With LAK, we obtain for NbZrN2 (P3m1, No. 156) a mean density of states in a window of roughly ±0.4 eV centred on EF of 0.391 states/eV per atom.
With r2SCAN, we obtain for Nb4S3Se4Te (P3m1) a mean density of states in a window of roughly ±0.4 eV centred on EF of 0.727 states/eV per atom.
Calculations on AuGa (P3m1) with revTPSS yield a mean density of states in a window of roughly ±0.4 eV centred on EF of 0.318 states/eV per atom.
Calculations on MnS2 (Fd-3m) with r2SCAN yield a mean density of states in a window of roughly ±0.4 eV centred on EF of 0.169 states/eV per atom, a spin polarisation in the vicinity of the Fermi level of 26.95 % and a largest local magnetic moment (spin contribution) of 3.108 Bohr magnetons. As measured, MnS2 (Pa-3) has an ordered moment of 5 μB (for Mn, 4.2 K).
With PW91, we obtain for ZrCo6Ge6 (P6/mmm) a mean density of states in a window of roughly ±0.4 eV centred on EF of 0.757 states/eV per atom.
With PBEsol, we obtain for rocksalt lanthanum monosulfide (Fm-3m, No. 225) a mean density of states in a window of roughly ±0.4 eV centred on EF of 0.528 states/eV per atom and a Γ-point frequency of the computational cell's topmost phonon branch of 268.5 cm⁻¹.
Calculations on Pb4InAl3Na8 (P-6m2, No. 187) with r2SCAN yield a mean density of states in a window of roughly ±0.4 eV centred on EF of 0.441 states/eV per atom.
With r²SCAN+SOC, we obtain for TaNbC2 (P-6) a mean density of states in a window of roughly ±0.4 eV centred on EF of 0.451 states/eV per atom.
Calculations on TiW2HfO8 (Pm, No. 6) (at 8 gigapascals) with rSCAN yield a mean density of states in a window of roughly ±0.4 eV centred on EF of 0.358 states/eV per atom.
Calculations on Ir6LaLuB4 (P6/mmm, No. 191) (+3% [0001] uniaxial strain, lateral dimensions fixed) with PBE yield a mean density of states in a window of roughly ±0.4 eV centred on EF of 0.371 states/eV per atom and an axial stress under uniaxial loading (tensile positive) of 10.10 GPa.
Calculations on Pd5Hg (P3m1) (-0.5% biaxial strain in the (11-20) plane) with PBE (remark: doubtful) yield a mean density of states in a window of roughly ±0.4 eV centred on EF of 1.228 states/eV per atom.
With r2SCAN, we obtain for WNb2TaO8 (P-1, No. 2) (-1% [010] uniaxial strain) a mean density of states in a window of roughly ±0.4 eV centred on EF of 0.410 states/eV per atom, a strain energy of 1.058 meV atom⁻¹ and an axial stress under uniaxial loading (tensile positive) of -3.274 GPa.
With PBEsol, we obtain for Ti5Ge3 (P63/mcm) (+1.5% uniaxial strain along [0001]) a mean density of states in a window of roughly ±0.4 eV centred on EF of 0.757 states/eV per atom, a strain energy of 2.780 meV atom⁻¹ and an axial stress under uniaxial loading (tensile positive) of 3.685 GPa.
With LDA, we obtain for Nb2ZrHfO8 (P-4m2, No. 115) (-1.5% (001) biaxial strain) (remark: doubtful) a mean density of states in a window of roughly ±0.4 eV centred on EF of 0.524 states/eV per atom.
With PBEsol, we obtain for Ni4CoSi10 (R-3m, No. 166) (at 9 gigapascals) a mean density of states in a window of roughly ±0.4 eV centred on EF of 0.204 states/eV per atom.
With PBE, we obtain for tungsten disulfide (WS2) (P2_1/c, No. 14) a mean density of states in a window of roughly ±0.4 eV centred on EF of 0.253 states/eV per atom.